First-principles data

At the GGA-PBE level, Br6Na3Y (P-31m, #162) shows a theoretical band gap of 4.3 eV.
According to r²SCAN, Br2OSi (P-4, #81) has a theoretical band gap of 5.3 eV.
According to r²SCAN, K2O3Ti (Cmcm, #63) has a theoretical band gap of 4.0 eV.
According to HSE, HfNaO4Sc (Cmc21, #36) has a theoretical band gap of 4.9 eV.
At the HSE level, Li8O9Sb2 (P-1, #2) shows a theoretical band gap of 4.7 eV.
According to r2SCANh, Ba2BiO6Sc (Fm-3m, #225) has a theoretical band gap of 3.4 eV.
According to HSE, Br2Hg (Pnma, #62) has a theoretical band gap of 3.3 eV. As measured, Br2Hg (Cmc21) has a band gap of 3.5 eV (end member of Hg(Br,I)2 series).
According to HSE, CuLi2N (Pna21, #33) has a theoretical band gap of 1.4 eV.